Relaxed structures from a DFT study of these cases:
- an O vacancy with added NH near the interface of amorphous HfO2 on amorphous In2O3
- an O vacancy near the interface of amorphous HfO2 on amorphous In2O3

They can include metastable forms and reference structures, such as a clean host or a free molecule. Learned potentials proposed many of the starting structures, and made any amorphous part.

A periodic cell (HHf40In52NO157, charge +6), relaxed in r2SCAN:
251
Lattice="11 0 0 0 11 0 0 0 26.2338" pbc="T T T"
O 0.018 9.746 0.067
O 9.53 7.321 0.199
O 5.876 9.724 0.248
Hf 5.569 5.546 0.276
In 9.622 0.28 0.398
In 1.864 5.797 0.455
O 1.485 1.133 0.554
O 3.922 6.604 0.573
O 7.679 1.166 0.681
O 10.833 4.797 0.673
O 2.636 3.874 1.085
O 2.843 9.742 1.218
In 5.827 0.559 1.414
In 4.482 8.452 1.419
O 8.666 9.6 1.435
In 0.746 3.018 1.576
O 3.943 1.495 1.682
O 6.588 7.597 1.705
O 9.959 1.891 1.752
In 10.709 8.678 1.876
In 8.114 3.082 2.077
O 5.603 4.787 2.106
O 1.062 7.047 2.179
In 2.267 0.331 2.485
In 10.169 5.819 2.565
In 4.329 3.25 2.736
O 8.261 5.107 2.696
O 6.365 2.176 2.812
O 5.737 10.23 3.145
O 0.758 4.665 3.235
In 7.608 9.152 3.16
O 0.33 10.271 3.174
O 1.281 1.994 3.44
In 6.521 6.155 3.39
O 4.256 7.481 3.354
O 9.528 7.741 3.441
In 10.211 1.104 3.732
In 2.341 6.434 3.749
O 9.015 2.754 4.084
O 3.499 4.59 4.192
O 2.888 10.626 4.416
In 6.394 0.937 4.542
O 8.293 10.785 4.478
O 4.429 2.108 4.618
O 6.956 7.8 4.624
In 4.397 9.066 4.725
In 1.631 3.635 4.779
O 2.298 8.083 5.171
In 1.054 9.809 5.205
O 6.516 5.109 5.417
In 8.904 7.52 5.493
O 10.826 0.612 5.669
In 4.957 3.739 5.822
In 8.415 3.764 5.757
O 1.461 5.535 5.818
O 9.436 5.591 5.823
O 5.28 10.632 5.945
In 3.445 0.923 6.056
O 6.887 2.326 6.074
O 10.341 8.895 6.342
O 2.022 2.609 6.528
In 9.094 10.671 6.452
In 2.8 6.861 6.829
O 4.643 8.036 6.758
In 6.009 6.432 7
O 4.147 5.222 7.215
O 7.578 7.969 7.229
O 2.05 10.746 7.199
O 10 3.296 7.327
In 10.953 5.361 7.287
In 0.407 1.671 7.486
O 4.473 2.383 7.457
In 5.971 9.531 7.682
O 7.61 10.943 7.85
In 6.396 1.691 8.101
O 1.247 7.318 8.162
O 10.326 0.05 8.26
In 3.049 3.589 8.438
In 0.242 9.13 8.398
O 7.133 3.627 8.47
O 4.909 0.109 8.786
O 1.341 4.683 8.784
O 9.544 5.789 8.818
In 2.883 0.15 9.144
O 6.265 6.356 9.087
In 8.205 7.346 9.159
O 1.762 1.917 9.291
In 9.062 3.798 9.301
O 9.525 8.941 9.706
O 6.333 9.084 9.767
In 8.94 0.069 9.893
O 1.567 9.756 9.904
In 6.068 4.491 10.041
In 1.645 6.292 10.02
O 9.771 2.069 10.153
O 4.1 3.901 10.248
O 7.154 1.204 10.255
O 3.488 7.242 10.782
In 5.64 10.767 10.804
H 0.504 10.436 10.937
In 5.66 7.54 10.973
In 0.647 1.968 11.062
O 10.283 4.77 11.213
O 3.503 0.067 11.287
O 7.814 4.003 11.267
O 7.886 7.176 11.261
O 0.623 7.605 11.31
O 10.883 0.018 11.459
In 2.461 8.926 11.559
In 9.573 8.321 11.812
N 10.675 3.866 11.931
O 1.782 5.156 11.862
O 5.749 5.656 11.852
In 3.775 5.107 12.09
O 8.393 10.179 12.12
In 7.52 2.14 12.22
O 5.916 0.763 12.637
O 5.374 8.792 12.697
In 3.763 1.588 12.761
In 7.81 5.613 12.75
O 1.522 2.085 12.983
In 0.486 6.323 12.981
O 4.454 3.463 13.194
O 10.667 4.126 13.177
O 9.49 6.796 13.404
O 10.942 8.917 13.487
O 2.84 8.967 13.536
In 9.956 10.744 13.501
In 6.878 9.914 13.635
O 9.312 1.739 13.702
O 7.117 3.296 13.975
O 3.968 6.1 14.164
Hf 0.179 2.449 14.559
O 6.846 5.775 14.583
Hf 4.342 8.122 14.614
O 3.644 0.881 14.658
Hf 5.38 4.265 14.816
O 8.725 9.386 14.831
In 2.133 10.44 14.823
O 0.341 0.46 15.001
O 0.796 6.299 14.997
O 6.968 0.43 15.182
O 6.202 8.404 15.196
Hf 10.414 8.077 15.33
Hf 7.98 2.299 15.544
O 9.749 3.617 15.587
O 3.4 3.892 15.8
Hf 2.55 5.705 15.764
O 1.228 8.835 15.805
O 3.847 9.767 16.091
O 5.862 2.699 16.191
O 9.148 6.591 16.248
Hf 4.911 0.702 16.262
Hf 7.087 6.899 16.35
O 0.999 2.42 16.441
O 3.504 7.299 16.414
O 9.236 0.959 16.522
Hf 8.124 10.224 16.643
O 5.603 5.434 16.673
O 10.001 9.306 17.03
Hf 9.392 4.797 17.216
O 7.997 3.34 17.363
Hf 0.105 0.895 17.488
O 1.825 5.128 17.496
O 7.372 8.51 17.536
Hf 2.395 8.691 17.461
O 6.276 10.908 17.52
O 3.63 1.247 17.646
Hf 2.57 3.176 17.693
Hf 6.232 4.118 18.009
O 1.467 10.48 17.959
O 0.814 7.56 18.144
O 7.622 5.725 18.187
O 4.374 3.571 18.527
O 10.609 4.575 18.734
O 8.518 10.375 18.83
O 1.456 1.807 18.918
O 10.045 1.691 19.021
Hf 10.212 8.731 19.013
Hf 6.545 9.787 19.161
O 3.19 9.157 19.302
Hf 1.24 5.931 19.421
Hf 2.936 0.278 19.47
O 5.796 7.982 19.483
O 2.109 3.978 19.692
O 3.193 6.32 19.655
O 9.028 7.399 19.834
O 4.967 10.884 19.897
O 6.115 4.624 20.053
Hf 0.198 3.084 20.152
Hf 7.148 6.554 20.182
O 10.573 10.135 20.348
Hf 8.906 0.727 20.44
Hf 4.064 3.843 20.534
O 7.185 1.944 20.552
O 0.469 7.65 20.612
Hf 4.043 7.736 20.609
O 3.641 1.857 20.782
O 7.198 10.387 21.061
O 0.26 5.1 21.181
O 9.541 2.662 21.305
O 8.384 5.337 21.328
O 1.949 10.905 21.252
Hf 5.62 0.921 21.543
O 5.523 6.732 21.588
Hf 7.43 3.633 21.793
Hf 0.902 9.269 21.828
Hf 9.868 6.728 21.867
O 1.043 2.659 22.021
O 3.18 4.865 22.029
O 7.79 7.81 21.964
O 5.348 3.007 22.133
O 2.783 8.162 22.111
O 9.308 0.316 22.377
O 4.266 0.003 22.696
O 10.045 8.705 22.657
Hf 2.464 1.222 22.861
Hf 8.095 9.722 22.915
Hf 1.28 4.614 23.052
Hf 10.207 1.994 23.278
O 6.478 4.838 23.302
O 0.569 6.622 23.262
O 8.182 2.899 23.438
Hf 6.62 6.842 23.397
O 6.748 0.421 23.467
Hf 4.434 4.504 23.641
O 0.787 0.783 23.816
O 2.935 2.978 23.869
O 9.062 6.527 23.864
O 1.233 9.206 23.884
O 6.462 8.859 24.045
O 10.707 3.891 24.081
O 4.646 6.529 24.054
Hf 2.722 7.478 24.08
O 2.479 5.396 24.549
Hf 5.1 10.508 24.529
Hf 10.534 8.07 24.712
O 3.195 0.535 24.805
O 8.843 9.4 24.849
O 9.291 1.394 24.98
O 3.633 9.04 24.972
Hf 7.353 2.082 25.098
In 9.341 5.048 25.382
O 5.46 1.301 25.549
O 6.952 6.621 25.506
O 4.899 3.96 25.556
Hf 1.921 10.221 25.644
O 1.344 7.554 25.666
In 3.361 2.324 25.957
O 7.799 3.836 26.183
Hf 7.596 8.428 26.192

A periodic cell (HHf40In52NO157, charge +4), relaxed in r2SCAN:
251
Lattice="11 0 0 0 11 0 0 0 26.2338" pbc="T T T"
O 9.52 7.321 0.141
O 0.024 9.727 0.075
Hf 5.455 5.612 0.23
O 5.876 9.745 0.234
In 9.631 0.259 0.417
O 1.492 1.13 0.545
In 1.775 5.797 0.524
O 3.822 6.665 0.584
O 7.689 1.165 0.706
O 10.838 4.779 0.724
O 2.633 3.876 1.112
O 2.83 9.751 1.227
In 5.825 0.582 1.4
In 4.474 8.49 1.437
O 8.646 9.577 1.399
In 0.729 3.019 1.595
O 3.94 1.49 1.673
O 6.536 7.626 1.668
O 9.972 1.853 1.758
In 10.683 8.619 1.868
In 8.127 3.094 2.053
O 5.544 4.836 2.058
O 1.002 7.008 2.277
In 2.252 0.326 2.505
In 4.324 3.257 2.725
O 8.213 5.141 2.677
O 6.353 2.215 2.812
In 10.122 5.767 3.043
In 7.596 9.2 3.144
O 5.71 10.252 3.121
O 0.316 10.256 3.169
O 0.789 4.612 3.286
O 1.288 1.984 3.439
In 6.472 6.201 3.35
O 4.257 7.491 3.368
O 9.471 7.816 3.454
In 10.211 1.112 3.762
In 2.361 6.426 3.786
O 9.075 2.838 4.005
O 3.514 4.592 4.197
In 6.346 0.953 4.539
O 2.857 10.652 4.465
O 8.288 10.831 4.466
O 4.359 2.107 4.63
O 6.907 7.851 4.596
In 4.368 9.085 4.744
In 1.678 3.576 4.824
O 2.29 8.099 5.171
In 1.03 9.826 5.225
O 6.529 5.174 5.393
O 9.536 5.701 5.431
In 8.846 7.636 5.514
In 8.39 3.857 5.642
O 10.856 0.663 5.706
In 4.982 3.76 5.792
O 1.498 5.548 5.797
O 5.253 10.662 5.923
O 6.873 2.405 5.993
In 3.414 0.902 6.166
O 10.357 8.91 6.356
In 9.141 10.705 6.468
O 1.944 2.533 6.591
In 2.803 6.908 6.845
O 4.633 8.095 6.759
In 5.992 6.492 6.975
O 9.913 3.491 7.088
In 10.881 5.436 7.144
O 4.148 5.264 7.173
O 7.543 8.068 7.198
O 4.496 2.445 7.417
O 2.179 10.541 7.366
O 7.588 0.012 7.748
In 0.223 1.923 7.721
In 5.935 9.629 7.692
In 6.471 1.794 8.055
O 10.395 0.051 8.238
O 1.301 7.345 8.214
In 3 3.58 8.361
O 7.069 3.782 8.393
In 0.41 9.217 8.454
O 1.211 4.624 8.634
O 9.426 5.93 8.594
O 4.945 0.25 8.759
O 6.192 6.522 9.053
In 8.163 7.513 9.142
In 2.897 0.164 9.331
O 1.842 1.975 9.353
In 8.951 4.019 9.366
O 10.086 2.312 9.577
O 9.607 8.997 9.699
O 6.263 9.189 9.801
In 5.893 4.636 9.932
In 9.175 0.206 9.954
In 1.596 6.126 9.972
O 3.934 4.131 10.147
O 7.415 1.319 10.192
O 1.545 9.799 10.186
In 5.79 0.022 10.748
O 3.27 7.164 10.986
In 5.521 7.672 10.984
H 0.548 10.834 11.023
In 0.725 2.562 11.072
O 7.451 4.04 11.176
O 7.85 7.232 11.205
O 3.743 0.396 11.264
O 9.852 4.69 11.313
O 0.423 7.238 11.286
O 10.876 0.451 11.431
O 1.659 4.739 11.675
O 5.627 5.796 11.787
In 9.573 8.284 11.775
In 1.941 8.642 11.866
N 9.956 3.432 12.019
In 3.663 5.183 12.096
O 8.538 10.175 12.064
In 7.761 2.289 12.269
O 6.209 0.826 12.63
In 7.717 5.662 12.626
In 3.705 1.714 12.816
In 0.148 5.737 12.813
O 5.548 8.706 12.845
O 1.55 2.193 13.084
O 4.499 3.556 13.157
O 0.153 8.984 13.247
O 10.258 3.879 13.333
O 9.452 6.877 13.431
In 10.094 10.763 13.426
O 3.026 9.084 13.528
In 6.998 10.005 13.568
O 9.285 1.604 13.934
O 7.179 3.313 14.093
O 3.927 6.137 14.126
O 6.772 5.859 14.488
Hf 0.15 2.448 14.574
Hf 4.464 8.126 14.601
O 3.754 0.871 14.662
O 8.854 9.375 14.729
Hf 5.433 4.256 14.81
O 0.813 6.209 14.757
In 2.203 10.437 14.863
O 0.405 0.421 15.039
O 6.989 0.377 15.234
Hf 10.449 7.959 15.176
O 6.29 8.474 15.354
Hf 8.005 2.22 15.631
Hf 2.527 5.713 15.692
O 1.251 8.719 15.722
O 9.778 3.52 15.784
O 3.435 3.926 15.792
O 3.865 9.75 16.128
O 5.875 2.662 16.237
O 9.187 6.499 16.208
Hf 4.968 0.662 16.284
Hf 7.138 6.864 16.328
O 1.057 2.405 16.448
O 3.528 7.258 16.411
O 9.24 0.832 16.615
O 5.683 5.399 16.648
Hf 8.159 10.087 16.602
O 9.99 9.097 16.963
Hf 9.388 4.751 17.299
Hf 2.403 8.646 17.423
Hf 0.145 0.892 17.463
O 8.002 3.265 17.478
O 1.81 5.115 17.459
O 6.321 10.823 17.535
O 7.45 8.405 17.623
O 3.67 1.221 17.664
Hf 2.59 3.178 17.67
O 1.476 10.447 17.891
Hf 6.245 4.083 18.018
O 7.636 5.689 18.215
O 0.848 7.52 18.157
O 4.385 3.564 18.531
O 10.634 4.545 18.791
O 8.58 10.291 18.823
O 1.493 1.773 18.921
O 10.087 1.658 19.036
Hf 10.211 8.671 18.975
Hf 6.594 9.718 19.156
O 3.163 9.102 19.298
Hf 2.958 0.24 19.448
Hf 1.266 5.897 19.422
O 5.797 7.932 19.505
O 2.127 3.949 19.684
O 3.227 6.259 19.687
O 9.072 7.322 19.856
O 4.98 10.801 19.904
O 6.126 4.59 20.073
Hf 0.232 3.039 20.164
Hf 7.161 6.519 20.192
O 10.615 10.074 20.319
Hf 8.944 0.677 20.422
O 7.206 1.893 20.543
Hf 4.074 3.81 20.536
O 0.505 7.591 20.621
Hf 4.051 7.703 20.621
O 3.669 1.814 20.76
O 7.237 10.349 21.04
O 0.288 5.062 21.21
O 9.562 2.627 21.307
O 8.387 5.298 21.348
O 1.967 10.872 21.255
Hf 5.636 0.867 21.526
O 5.526 6.7 21.631
Hf 7.44 3.581 21.781
Hf 0.924 9.222 21.808
Hf 9.891 6.679 21.866
O 1.063 2.617 22.037
O 3.194 4.817 22.047
O 7.793 7.784 21.953
O 5.36 2.956 22.131
O 2.809 8.106 22.148
O 9.345 0.272 22.362
O 10.064 8.668 22.637
O 4.27 10.976 22.694
Hf 2.476 1.184 22.866
Hf 8.107 9.69 22.903
Hf 1.283 4.585 23.083
Hf 10.216 1.965 23.286
O 6.494 4.777 23.309
O 0.559 6.59 23.293
O 6.751 0.343 23.428
O 8.183 2.817 23.414
Hf 6.674 6.779 23.41
Hf 4.45 4.454 23.645
O 0.81 0.757 23.848
O 9.032 6.502 23.849
O 2.94 2.947 23.882
O 1.25 9.183 23.882
O 10.699 3.864 24.09
Hf 2.736 7.444 24.13
O 6.496 8.796 24.084
O 4.691 6.461 24.154
Hf 5.117 10.492 24.529
O 2.477 5.372 24.572
Hf 10.538 8.071 24.694
O 3.223 0.518 24.816
O 8.861 9.402 24.827
O 9.297 1.347 24.979
O 3.642 9.026 24.986
Hf 7.383 2.088 25.115
O 5.495 1.299 25.516
In 9.367 5.108 25.468
O 6.972 6.568 25.531
O 4.89 3.942 25.573
Hf 1.918 10.221 25.64
O 1.33 7.544 25.685
In 3.334 2.321 25.969
O 7.871 3.793 26.177
Hf 7.585 8.417 26.155

A periodic cell (HHf40In52NO157, charge +6), relaxed in HSE06:
251
Lattice="11 0 0 0 11 0 0 0 26.2338" pbc="T T T"
O 10.966 9.733 0.076
Hf 7.715 8.321 0.204
O 5.876 9.655 0.236
Hf 5.581 5.567 0.324
In 1.872 5.742 0.436
O 9.559 7.361 0.403
In 9.629 0.289 0.468
O 1.441 1.15 0.546
O 10.84 4.769 0.579
O 3.916 6.589 0.579
O 7.676 1.107 0.668
O 2.621 3.851 1.101
O 2.771 9.762 1.197
In 4.418 8.471 1.335
In 5.815 0.538 1.404
In 0.714 3.022 1.593
O 8.675 9.643 1.564
O 3.932 1.497 1.678
O 9.934 1.89 1.789
O 6.578 7.507 1.754
In 10.765 8.692 1.933
In 8.093 3.055 2.076
O 5.593 4.805 2.151
O 1.091 6.981 2.199
In 10.144 5.846 2.411
In 2.254 0.353 2.467
In 4.294 3.276 2.715
O 8.284 5.057 2.684
O 6.339 2.167 2.767
O 0.45 4.481 3.213
O 0.338 10.292 3.206
O 5.777 10.291 3.174
O 4.204 7.674 3.307
In 7.609 9.212 3.27
In 6.627 6.116 3.409
O 9.575 7.716 3.448
O 1.296 1.99 3.453
In 2.415 6.579 3.747
In 10.246 1.157 3.766
O 8.858 2.635 4.126
O 3.403 4.687 4.1
O 2.886 10.707 4.416
In 6.445 1.029 4.543
O 4.432 2.233 4.605
O 7.023 7.769 4.631
O 8.276 10.79 4.563
In 1.581 3.736 4.729
In 4.39 9.19 4.714
O 2.31 8.168 5.197
In 1.073 9.881 5.238
O 6.503 5.152 5.417
In 8.975 7.529 5.489
O 10.819 0.634 5.688
In 4.946 3.818 5.826
In 8.43 3.767 5.766
O 1.416 5.629 5.779
O 9.381 5.602 5.915
O 5.28 10.734 5.939
In 3.439 1.036 6.017
O 6.85 2.406 6.094
O 10.365 8.924 6.358
O 1.994 2.704 6.481
In 9.107 10.674 6.488
O 4.66 8.118 6.725
In 2.79 6.919 6.818
In 6.021 6.529 6.95
O 4.144 5.309 7.166
O 7.604 8.032 7.223
O 2.08 10.874 7.185
O 10.018 3.313 7.327
In 10.96 5.359 7.29
O 4.456 2.46 7.443
In 0.437 1.698 7.477
In 5.974 9.602 7.668
O 7.611 0.003 7.856
In 6.378 1.733 8.085
O 1.287 7.396 8.173
O 10.348 0.074 8.26
In 3.051 3.645 8.43
In 0.232 9.152 8.438
O 7.155 3.615 8.519
O 4.924 0.198 8.785
O 1.388 4.775 8.756
O 9.573 5.798 8.846
O 6.288 6.383 9.033
In 2.898 0.211 9.131
In 8.22 7.35 9.129
O 1.774 1.97 9.294
In 9.078 3.817 9.311
O 9.504 8.972 9.699
O 6.268 9.129 9.747
In 8.962 0.113 9.885
O 1.571 9.837 9.898
In 6.086 4.547 10.021
In 1.683 6.362 10.012
O 9.814 2.099 10.116
O 4.122 3.969 10.21
O 7.199 1.212 10.297
O 3.496 7.342 10.719
In 5.655 10.814 10.788
In 5.646 7.581 10.942
H 0.473 10.459 10.94
In 0.651 1.96 11.06
O 10.33 4.757 11.243
O 7.87 7.206 11.221
O 3.526 0.097 11.271
O 7.801 4.026 11.294
O 0.624 7.66 11.285
O 10.847 0.032 11.453
In 2.478 8.982 11.531
O 1.82 5.25 11.844
O 5.73 5.702 11.813
In 9.558 8.333 11.797
N 10.693 3.862 11.968
In 3.79 5.085 12.085
In 7.493 2.16 12.236
O 8.39 10.152 12.158
O 5.914 0.758 12.636
In 7.784 5.662 12.719
O 5.38 8.776 12.711
In 3.768 1.571 12.783
O 1.531 2.072 12.963
In 0.497 6.377 12.953
O 4.46 3.452 13.177
O 10.754 4.141 13.189
O 9.486 6.786 13.349
O 10.918 8.906 13.49
O 2.835 8.982 13.51
In 9.943 10.73 13.516
In 6.874 9.9 13.639
O 9.317 1.729 13.709
O 7.094 3.243 14.003
O 3.961 6.087 14.155
Hf 0.182 2.431 14.557
O 6.842 5.744 14.558
Hf 4.337 8.11 14.587
O 3.644 0.869 14.67
Hf 5.385 4.239 14.822
O 8.721 9.362 14.847
In 2.14 10.425 14.824
O 0.358 0.447 14.973
O 0.803 6.316 14.966
O 6.972 0.4 15.192
O 6.192 8.364 15.184
Hf 10.41 8.064 15.331
Hf 7.99 2.269 15.553
O 9.754 3.586 15.596
Hf 2.543 5.696 15.746
O 3.407 3.888 15.797
O 1.218 8.842 15.81
O 3.847 9.752 16.08
O 5.867 2.676 16.211
O 9.145 6.557 16.232
Hf 4.918 0.678 16.271
Hf 7.088 6.879 16.336
O 1.011 2.401 16.435
O 3.485 7.291 16.392
O 9.254 0.927 16.524
O 5.622 5.407 16.659
Hf 8.133 10.196 16.655
O 9.988 9.25 17.045
Hf 9.392 4.774 17.22
O 8.004 3.316 17.366
Hf 0.118 0.889 17.498
O 1.825 5.115 17.483
O 7.35 8.489 17.523
Hf 2.389 8.679 17.455
O 6.284 10.89 17.527
O 3.637 1.231 17.651
Hf 2.583 3.168 17.688
Hf 6.242 4.098 18.007
O 1.463 10.465 17.975
O 7.625 5.7 18.185
O 0.818 7.548 18.161
O 4.384 3.562 18.53
O 10.617 4.548 18.73
O 8.52 10.341 18.839
O 1.47 1.799 18.913
O 10.059 1.658 19.035
Hf 10.203 8.698 19.031
Hf 6.546 9.759 19.161
O 3.226 9.154 19.269
Hf 1.244 5.906 19.416
Hf 2.949 0.26 19.47
O 5.817 7.959 19.507
O 2.127 3.965 19.684
O 3.176 6.339 19.66
O 9.001 7.388 19.854
O 4.983 10.867 19.911
O 6.132 4.582 20.059
Hf 0.211 3.056 20.156
Hf 7.15 6.509 20.214
O 10.565 10.102 20.37
Hf 8.923 0.684 20.457
Hf 4.087 3.817 20.536
O 7.218 1.926 20.613
O 0.437 7.622 20.623
Hf 4.04 7.744 20.61
O 3.666 1.837 20.786
O 7.208 10.355 21.064
O 0.273 5.05 21.178
O 1.961 10.865 21.249
O 9.59 2.577 21.339
O 8.424 5.271 21.31
Hf 5.644 0.904 21.55
O 5.5 6.7 21.562
Hf 0.88 9.244 21.849
Hf 7.437 3.621 21.85
Hf 9.882 6.68 21.893
O 1.087 2.607 22
O 3.201 4.827 22.028
O 7.826 7.687 22.038
O 2.765 8.18 22.103
O 5.366 2.989 22.155
O 9.301 0.247 22.394
O 4.271 0.028 22.703
O 10.027 8.644 22.695
Hf 2.5 1.206 22.837
Hf 8.058 9.668 22.916
Hf 1.327 4.566 23.025
O 0.662 6.595 23.207
Hf 10.247 1.895 23.274
O 6.463 4.87 23.295
Hf 6.481 6.901 23.414
O 6.768 0.465 23.496
O 8.259 2.967 23.516
Hf 4.434 4.484 23.665
O 6.222 8.943 23.695
O 0.826 0.697 23.793
O 2.955 2.954 23.871
O 1.173 9.142 23.913
O 9.254 6.4 23.971
O 4.56 6.532 24.014
O 10.814 3.75 24.069
Hf 2.647 7.45 24.067
O 2.476 5.354 24.55
Hf 5.059 10.47 24.529
Hf 10.502 7.981 24.747
O 3.184 0.538 24.809
O 8.676 9.186 24.845
O 9.305 1.277 24.963
O 3.555 9.038 24.985
Hf 7.364 1.963 25.072
In 9.376 4.753 25.251
O 6.883 6.708 25.482
O 5.451 1.277 25.569
O 4.888 3.995 25.591
Hf 1.86 10.255 25.605
O 1.288 7.47 25.678
In 3.36 2.314 25.964
O 7.81 3.753 26.189

A periodic cell (HHf40In52NO157, charge +5, net moment 1 μB), relaxed in HSE06:
251
Lattice="11 0 0 0 11 0 0 0 26.2338" pbc="T T T"
O 10.971 9.728 0.085
Hf 7.722 8.309 0.191
O 5.876 9.655 0.229
Hf 5.559 5.597 0.331
O 9.555 7.357 0.374
In 9.643 0.29 0.477
In 1.863 5.748 0.455
O 1.451 1.138 0.553
O 10.842 4.772 0.623
O 3.893 6.609 0.582
O 7.686 1.115 0.68
O 2.622 3.849 1.105
O 2.776 9.755 1.208
In 5.817 0.538 1.395
In 4.428 8.475 1.374
O 8.667 9.638 1.548
In 0.726 3.017 1.617
O 3.931 1.485 1.674
O 6.541 7.48 1.714
O 9.959 1.874 1.797
In 10.772 8.69 1.943
In 8.101 3.04 2.063
O 5.577 4.809 2.148
O 1.081 6.976 2.221
In 2.256 0.337 2.492
In 10.152 5.829 2.495
In 4.3 3.256 2.722
O 8.275 5.054 2.684
O 6.33 2.169 2.766
O 0.342 10.285 3.233
O 5.767 10.281 3.152
O 0.504 4.486 3.252
O 4.195 7.649 3.332
In 7.616 9.245 3.267
In 6.616 6.13 3.4
O 9.553 7.734 3.427
O 1.303 1.98 3.459
In 10.256 1.146 3.802
In 2.389 6.543 3.787
O 8.868 2.639 4.079
O 3.414 4.65 4.123
In 6.418 1.026 4.543
O 2.883 10.708 4.45
O 4.4 2.197 4.616
O 7.005 7.799 4.606
O 8.285 10.8 4.574
In 4.374 9.175 4.738
In 1.597 3.679 4.777
O 2.303 8.162 5.207
In 1.087 9.897 5.307
O 6.496 5.179 5.402
In 8.949 7.592 5.484
O 10.845 0.668 5.743
In 8.42 3.818 5.677
In 4.935 3.828 5.787
O 1.447 5.626 5.764
O 9.397 5.66 5.753
O 5.296 10.73 5.927
O 6.85 2.446 6.045
In 3.428 1.001 6.099
O 10.381 8.909 6.367
O 1.94 2.62 6.532
In 9.145 10.669 6.507
O 4.659 8.136 6.735
In 2.8 6.938 6.837
In 6.009 6.541 6.952
O 4.141 5.32 7.145
O 9.946 3.425 7.167
In 10.91 5.397 7.197
O 7.577 8.082 7.215
O 2.204 10.667 7.275
O 4.475 2.489 7.403
In 0.286 1.847 7.66
In 5.973 9.642 7.676
O 7.637 0.042 7.85
In 6.414 1.779 8.03
O 10.42 0.006 8.249
O 1.347 7.377 8.242
In 3.035 3.614 8.39
O 7.131 3.66 8.524
In 0.321 9.141 8.5
O 4.967 0.266 8.748
O 1.297 4.681 8.655
O 9.53 5.882 8.736
O 6.25 6.439 9.03
In 8.187 7.419 9.131
In 2.909 0.151 9.239
O 1.855 1.959 9.293
In 9.048 3.931 9.321
O 10.1 2.207 9.621
O 9.539 8.984 9.71
O 6.185 9.164 9.78
In 9.09 0.176 9.886
In 6.016 4.59 10.006
In 1.627 6.168 10.005
O 1.544 9.817 10.119
O 4.043 4.091 10.159
O 7.375 1.259 10.347
In 5.719 10.95 10.755
O 3.33 7.217 10.947
In 0.725 2.243 11.03
In 5.528 7.633 10.96
H 0.477 10.691 10.966
O 3.671 0.382 11.21
O 10.125 4.687 11.217
O 7.85 7.208 11.204
O 7.649 4.022 11.302
O 0.451 7.349 11.267
O 10.813 0.296 11.402
O 1.739 4.934 11.769
O 5.679 5.761 11.791
In 9.539 8.298 11.787
In 2.009 8.703 11.792
N 10.269 3.619 11.944
In 3.726 5.161 12.092
O 8.447 10.132 12.134
In 7.522 2.197 12.318
O 6.009 0.75 12.669
In 7.715 5.693 12.687
In 3.751 1.659 12.802
O 5.487 8.682 12.81
In 0.262 5.926 12.86
O 1.528 2.142 12.999
O 4.499 3.52 13.161
O 10.444 3.972 13.221
O 0.075 8.978 13.288
O 9.449 6.847 13.407
In 10.004 10.753 13.445
O 2.972 9.117 13.507
In 6.929 9.935 13.611
O 9.259 1.676 13.796
O 7.117 3.279 14.086
O 3.934 6.129 14.138
Hf 0.152 2.444 14.543
O 6.787 5.812 14.53
Hf 4.404 8.134 14.583
O 3.688 0.915 14.683
Hf 5.395 4.255 14.833
O 0.806 6.274 14.829
O 8.811 9.364 14.775
In 2.172 10.467 14.846
O 0.369 0.45 14.97
O 6.99 0.383 15.216
Hf 10.435 8.012 15.21
O 6.235 8.437 15.296
Hf 7.995 2.24 15.611
O 9.758 3.549 15.688
Hf 2.527 5.724 15.709
O 1.227 8.798 15.735
O 3.425 3.931 15.794
O 3.847 9.773 16.097
O 5.87 2.67 16.246
O 9.167 6.526 16.21
Hf 4.945 0.672 16.282
Hf 7.114 6.877 16.341
O 1.041 2.414 16.421
O 3.491 7.292 16.391
O 9.258 0.875 16.568
Hf 8.162 10.131 16.622
O 5.657 5.408 16.666
O 9.984 9.137 16.992
Hf 9.391 4.766 17.257
O 8.009 3.292 17.43
Hf 2.383 8.684 17.42
Hf 0.137 0.921 17.479
O 1.815 5.125 17.462
O 6.314 10.857 17.528
O 7.411 8.451 17.578
O 3.66 1.235 17.663
Hf 2.592 3.188 17.673
O 1.46 10.477 17.917
Hf 6.249 4.092 18.018
O 7.637 5.695 18.201
O 0.84 7.547 18.16
O 4.386 3.575 18.533
O 10.631 4.55 18.755
O 8.564 10.319 18.824
O 1.489 1.804 18.908
O 10.08 1.667 19.039
Hf 10.2 8.683 19
Hf 6.581 9.742 19.153
O 3.205 9.15 19.25
Hf 1.259 5.909 19.412
Hf 2.961 0.26 19.455
O 5.819 7.953 19.501
O 2.137 3.97 19.678
O 3.193 6.325 19.675
O 9.022 7.371 19.864
O 4.991 10.835 19.914
O 6.137 4.578 20.072
Hf 0.23 3.055 20.161
Hf 7.157 6.508 20.218
O 10.588 10.088 20.346
Hf 8.949 0.674 20.445
Hf 4.093 3.816 20.538
O 7.232 1.914 20.607
O 0.452 7.608 20.619
Hf 4.044 7.755 20.598
O 3.683 1.829 20.771
O 7.234 10.349 21.052
O 0.287 5.045 21.189
O 1.97 10.867 21.246
O 9.605 2.57 21.34
O 8.431 5.263 21.309
Hf 5.654 0.892 21.54
O 5.498 6.707 21.562
Hf 7.443 3.611 21.844
Hf 0.888 9.237 21.834
Hf 9.895 6.672 21.884
O 1.101 2.605 22.008
O 3.206 4.812 22.04
O 7.83 7.68 22.034
O 2.776 8.18 22.102
O 5.373 2.974 22.155
O 9.325 0.236 22.383
O 4.28 0.029 22.703
O 10.035 8.637 22.683
Hf 2.507 1.198 22.841
Hf 8.066 9.665 22.908
Hf 1.333 4.564 23.035
O 0.676 6.595 23.209
Hf 10.251 1.894 23.276
O 6.465 4.863 23.282
Hf 6.482 6.895 23.408
O 6.78 0.449 23.486
O 8.261 2.945 23.505
Hf 4.443 4.474 23.674
O 6.226 8.935 23.688
O 0.836 0.703 23.804
O 2.965 2.946 23.881
O 1.176 9.145 23.909
O 9.269 6.394 23.964
O 4.565 6.522 24.024
O 10.816 3.748 24.083
Hf 2.649 7.446 24.069
Hf 5.067 10.463 24.528
O 2.476 5.35 24.561
Hf 10.506 7.983 24.739
O 3.195 0.532 24.814
O 8.678 9.182 24.834
O 9.308 1.25 24.957
O 3.557 9.037 24.978
Hf 7.38 1.957 25.069
In 9.399 4.779 25.282
O 6.891 6.693 25.47
O 5.466 1.276 25.559
O 4.895 4.002 25.602
Hf 1.868 10.249 25.612
O 1.288 7.471 25.679
In 3.356 2.311 25.971
O 7.848 3.733 26.181
